Simulation summary

crystal	case	method	remark	result
gaseous SnH2(NH2)	name: amidodihydridotin	binary-encounter-Bethe (BEB) theory on Hartree-Fock orbitals with an ωB97M-V threshold	this method missed its lab check	peak total electron-impact ionization cross section 7.61 Å²
oxygen-vacancy–nitrogen complex near the interface of an amorphous Al2O3 film on amorphous InGaZn4O7	depth in a-InGaZn4O7 = 1.0 Å, relative to interface 1	TASK	one site in one model; a metastable level in HSE06; the glass itself may hold the carrier; a nearby site is lower; a lower state of another sort isn't counted; includes a wider rearrangement of the stack; an unsure charge correction; the same calculation in HSE06 missed its lab check	transition level above valence band of amorphous InGaZn4O7 (+5/+4) 0.60 eV
a-Ni48Al12N40	MQ model, ferromagnetic initialisation, without lattice vibrations, both spin channels conducting in parallel	r2SCAN + Kubo-Greenwood on PBEsol geometries	the same calculation in PBEsol missed its lab check on glasses; spin mixing could raise it; the true value may be far higher, owing to localization; some light atoms bonded to each other; partly a metal with trapped N2 molecules; its elements have begun to separate, so it may depend on the cell's size; not fully relaxed; this functional tends to overestimate metals' moments; a learned potential made the glass	residual resistivity 359 μΩ cm
adsorbate-free rutile-type SnO2(110)	ordered monolayer of the carboxylic acid C5H10O2 (R-COOH → RCOO* + H*, R = butyl, H* on a surface anion), grafting density 3.11 molecules/nm², 2 per simulation cell	rev-vdW-DF2	this kind of calculation missed its lab check; sensitive to the slab's thickness; such tilts were far too large	mean tilt of the tails from the surface normal 75 degrees
reaction Ni(dmap)2* → Ni(CH3N(CH3)CH2C(CH3)O)(dmap)* + H* on Ni/Si-terminated NiSi(111) precovered with 2.6 N(CH3)2 per nm²	1.54 nm² cell, dmap: 1-dimethylamino-2-propoxide	harmonic transition-state theory on RPBE//rev-vdW-DF2	the layer rearranges into a higher form than its reference, and a lower one may exist; a lower path, on which other bonds change too, may exist; may be too fast, as any rise to the separated fragments isn't counted; the reactant is unbound in this method, so this means little	log10 of the forward rate constant in s⁻¹ (200 °C) -11.3; log10 of the forward rate constant in s⁻¹ (300 °C) -7.0; log10 of the forward rate constant in s⁻¹ (400 °C) -4.0
initially clean Rh(100) after adsorption of 0.9 Br atoms per nm²	reaction 1/2 Br2(g) → Br(surface), 1.15 nm² slab cell	r2SCAN+rVV10	this method missed its lab check; its electronic state is in doubt	mean reaction energy (from zero up to this coverage) -2.81 eV
Mg substituting for Al at the Σ5 (310)[001] symmetric tilt grain boundary in L12 Al3Sc	substituting for Al 1.9 Å from the boundary plane, one solute atom per 1.06 nm²	r2SCAN	not checked against measurements	segregation energy from a substitutional site in bulk Al3Sc (negative if bound) 0.01 eV
gaseous CoClBr2	name: dibromochlorocobalt	G0W0@ωB97X-D3(BJ)//ωB97X-D3(BJ)	not checked against measurements	binding energy of occupied level 1 (counted from the highest, with levels of like energy grouped) 10.6 eV; binding energy of occupied level 2 (counted from the highest, with levels of like energy grouped) 11.0 eV; binding energy of occupied level 3 (counted from the highest, with levels of like energy grouped) 11.0 eV; binding energy of occupied level 4 (counted from the highest, with levels of like energy grouped) 11.3 eV; binding energy of occupied level 5 (counted from the highest, with levels of like energy grouped) 11.4 eV; binding energy of occupied level 6 (counted from the highest, with levels of like energy grouped) 11.4 eV
the reaction MoO2Br2* → MoO2Br* + Br* on Mo(110) precovered with 3.6 C2H5 per nm²	1.12 nm² cell	harmonic transition-state theory on rev-vdW-DF2	this method missed its lab check on clean surfaces' barriers; the layer rearranges into a higher form than its reference, and a lower one may exist; the saddle has no imaginary mode on a rigid slab; may be too fast, as any rise to the separated fragments isn't counted	log10 of the forward rate constant in s⁻¹ (200 °C) 8.4; log10 of the forward rate constant in s⁻¹ (300 °C) 9.1; log10 of the forward rate constant in s⁻¹ (400 °C) 9.7
amorphous In-Ga-Zn-O (In:Ga:Zn = 4:1:1)	O atom (bonded to 2 In and 2 Ga; 3.20 Å from the defect) at an O vacancy holding two H (charge +2; as one H on metal and a hydroxyl; the missing O was bonded to 4 In; nearest metals In at 2.1 Å, In at 2.3 Å, In at 2.5 Å, In at 2.6 Å and Ga at 3.3 Å)	r2SCAN	not checked against measurements; a learned potential made the glass; without the cell's charged background, about 0.2 eV higher per unit of positive charge; with the core hole its sign may differ	initial-state O 1s binding-energy shift (relative to its element's mean in the defect-free film) 0.58 eV; initial-state O 1s binding-energy shift (relative to the same atom without the defect) 0.01 eV
gaseous InCl(NH2)	name: amidochloroindium	binary-encounter-Bethe (BEB) theory on G0W0 levels//ωB97X-D3(BJ)	not checked against measurements	total electron-impact ionization cross section at 70 eV 10.9 Å²; total electron-impact ionization cross section at 100 eV 10.6 Å²; total electron-impact ionization cross section at 200 eV 8.51 Å²; total electron-impact ionization cross section at 500 eV 5.12 Å²; total electron-impact ionization cross section at 1000 eV 3.15 Å²
amorphous In-Ga-Zn-O (In:Ga:Zn = 1:2:1)	O atom (bonded to 2 In and 2 Ga; to 2 In and 1 Ga without the defect; 3.60 Å from the defect) at interstitial H (charge -1; as a hydroxyl; nearest metals In at 2.7 Å, In at 2.9 Å, Ga at 3.1 Å, Ga at 3.2 Å and In at 3.2 Å)	HSE06 on r2SCAN geometries	such values missed their lab check; a learned potential made the glass; metals trap two of the electrons, and in HSE06 such forms are almost never as stable as charge +1; includes a lasting rearrangement of the glass; the sign means little, as η is near 1	quadrupole coupling C_Q of ¹⁷O -3.20 MHz
AlAs (F-43m) with Se on 3.12% of the As sites (6.8×10²⁰ cm⁻³)	periodic array of neutral dopants, at the undoped r2SCAN lattice, no spin-orbit coupling	LAK on r2SCAN geometries	not checked against measurements	Fermi level above the conduction band edge (undoped host with as many electrons in rigid bands) 0.301 eV; density of states at the Fermi level (undoped host with as many electrons in rigid bands) 3.9e+21 per eV per cm³
Ga-Zn-O in the amorphous phase (Ga:Zn at. ratio 1:5)	O atom (of a hydroxyl; neighbours Ga at 1.84 Å (which has 4 O), Zn at 2.03 Å (4 O); H at 0.987 Å; 0.99 Å from the defect) at interstitial H (charge +1; as a hydroxyl; nearest metals Zn at 2.3 Å, Zn at 2.4 Å, Zn at 2.4 Å, Ga at 2.6 Å and Zn at 3.1 Å)	r2SCAN	such values missed their lab check; a learned potential made the glass; includes a lasting rearrangement of the glass; the sign means little, as η is near 1	quadrupole coupling C_Q of ¹⁷O -5.77 MHz; field-gradient asymmetry η 0.91
initially clean Pd(111) after adsorption of 5.1 O atoms per nm²	removal of one surface atom as Pd(g), 0.79 nm² slab cell	RPBE//r2SCAN+rVV10	not checked against measurements; a rebuilt layer, which a real surface needn't reach; an upper bound; its electronic state is in doubt; r2SCAN+rVV10's magnetism here may be an artefact	removal energy (at the easiest site found, with any ligands taken from the surface) 3.52 eV
aqueous conversion of [Zr(HPO4)2(OH)(H2O)2]⁻ (pentagonal bipyramidal, singlet, ligand bound by 4 phosphoryl O, protonated at phosphoryl O ×2) to [Zr(HPO4)2(OH)(H2O)3]⁻ (pentagonal bipyramidal, singlet, ligand bound by 3 phosphoryl O, protonated at phosphoryl O ×2)	balanced by liquid water; ligand, in any protonation state: phosphate	PBE0-D3(BJ)/SMD//B3LYP-D4 with no outer waters	not checked against measurements	standard Gibbs energy change at 25 °C 3.7 kJ/mol